DFT results

Formula; System; Method; Remark; Result
Ru(0001) + 11.9 F/nm² (adsorbed on the bare surface); surface area of 0.76 nm² per cell; r2SCAN+rVV10; from a provisional projection; "mean ICOHP in the starting surface of the ruthenium–ruthenium back bonds that remain intact, surface Ru subsequently bonded to 2 added F -1.57 eV; ⟨ICOHP⟩ of intact Ru–Ru backbonds, after modification, surface Ru with 2 added F -1.42 eV"
RuAl(110) + 12.0 Cl/nm² (adsorbed on the bare surface); surface area of 1.00 nm² per cell; r2SCAN+rVV10; "a rebuilt layer, which a real surface needn't reach; from a provisional projection; r2SCAN+rVV10's magnetism here may be an artefact"; "baseline mean ICOHP per surviving Al–Ru back bond, prior to modification, surface Al that goes on to bond 1 added Cl -1.88 eV; final-state average ICOHP of the unbroken back bonds to Ru of surface Al atoms having 1 added Cl neighbors -1.78 eV"